r2SCAN+D3(BJ) gives BiSe2 (C2/m) (remark: doubtful) an average electron effective mass of 0.23 mₑ.
r2SCAN+D3(BJ) gives C6H3Cl3 (C2/c) (at 2 GPa) an average electron effective mass of 2.66 mₑ.
rev-vdW-DF2 gives ClF5 (Cmc21) (remark: doubtful: two programs disagree under rev-vdW-DF2) an average electron effective mass of 3.62 mₑ.
DFT (r2SCAN) predicts that Li2BrI (P4/mmm) has an average electron effective mass of 0.36 mₑ.
HISS predicts that CuV2O6 (copper vanadium oxide) (P-1) (+2% [001] uniaxial strain, lateral dimensions fixed) has an average electron effective mass of 2.22 mₑ.
r2SCAN+rVV10 predicts that Zn3GeS4 (Pmm2) has an average electron effective mass of 0.54 mₑ.
rVV10 gives C12H6N2O2S (P21/c) (pressure: 4 GPa) an average electron effective mass of 3.30 mₑ.
WC gives InGaAl8As4P6 (Pm) (-1.5% biaxial strain in the (001) plane) (remark: doubtful) an average electron effective mass of 0.32 mₑ.
mBJ gives BaSc2S4O12 (P-1) an average electron effective mass of 2.77 mₑ.
PBEsol+D4 predicts that Cs2AuH5 (I4mm) (-3% biaxial strain in the (001) plane, other dimensions held) has an average electron effective mass of 0.64 mₑ.
DFT (LDA) gives a sheet of GeSb2Te4 an average electron effective mass of 0.09 mₑ.
mBJ gives Au2HgSiS3Se (Cm) (remark: doubtful) an average electron effective mass of 0.54 mₑ.
MVS gives C6F6 (P21/c) an average electron effective mass of 0.72 mₑ.
DFT (LDA) predicts that Pb2ZnF6 (lead zinc fluoride) (I4/mmm) has an average electron effective mass of 0.98 mₑ.
HLE17 predicts that huntite-type YAl3B4O12 (remark: doubtful) has an average electron effective mass of 4.79 mₑ.
BEEF-vdW predicts that Cs2CuAuC4 (cesium copper gold carbide) (P4/mmm) has an average electron effective mass of 0.47 mₑ.
r2SCAN+D4 gives Ga2AlSb2P (Imm2) an average electron effective mass of 0.26 mₑ.
BEEF-vdW predicts that HfTiS4 (hafnium titanium sulfide) (C2/m) has an average electron effective mass of 0.62 mₑ.
DFT (PBEsol) gives CsInMo2O8 (P-3m1) (-1.2% uniaxial strain along [11-20]) (remark: doubtful) an average electron effective mass of 2.48 mₑ.
DFT (r2SCAN) predicts that ZnIn4P4Se (R3m) (+0.8% isotropic strain within the (0001) plane) has an average electron effective mass of 0.08 mₑ.
DFT (PBEsol) predicts that ScNaSnS4 (scandium sodium tin sulfide) (Imma) (at the lattice parameters of ScAgSnS4) has an average electron effective mass of 0.21 mₑ.
hybrid DFT (HSE06) predicts that Bi2WO6 (bismuth tungsten oxide) (Aea2) (-1% isotropic strain within the (100) plane) (remark: doubtful) has an average electron effective mass of 1.91 mₑ.
DFT (PBEsol) gives Rb2AgTlF6 (rubidium silver thallium fluoride) (C2/m) (under uniaxial strain of +2% in the [100] direction) an average electron effective mass of 0.51 mₑ.
PBEsol+D3 predicts that K2NiF4-type Ca2GeO4 (-0.75% isotropic strain within the (100) plane) has an average electron effective mass of 0.42 mₑ.